With HSE06, on the structure from r2SCAN+U, of the electrons alone, at long wavelengths, we obtain for monoclinic NiWO$_4$ a Δn of 0.129 and a refraction index of 2.223.
With r2SCAN, of the electrons alone, at long wavelengths, we obtain for Pb$_2$ZnSi$_2$O$_7$ (Fddd) a Δn of 0.065 and a refraction index of 1.940.
Calculations on ZnSc3InGa4TiO15 (P21) with r2SCAN, of the electrons alone, at long wavelengths yield a Δn of 0.043 and a refraction index of 2.100.
With HSE06, of the electrons alone, at long wavelengths, we obtain for Nd$_2$MgGeO$_6$ (P2$_1$/c) a Δn of 0.036 and a refraction index of 1.998.
Calculations on ThHf$_2$O$_6$ (C2/m) with HSE06, of the electrons alone, at long wavelengths yield a Δn of 0.063 and a refraction index of 1.946.
Calculations on NdThGeTaO8 (I-4) with r2SCAN, of the electrons alone, at long wavelengths yield a Δn of 0.037 and a refraction index of 2.052.
Calculations on Sr$_3$LaTa$_3$O$_{11}$(O$_2$) (P1) with r2SCAN, of the electrons alone, at long wavelengths yield a Δn of 0.073 and a refraction index of 2.112.
Calculations on PbAl$_2$O$_4$ (Cm) with r2SCAN, of the electrons alone, at long wavelengths yield a Δn of 0.028 and a refraction index of 1.926. In experiments on PbAl2O4 (phase not stated), the refractive index is 1.85 (at 589 nm, least principal value).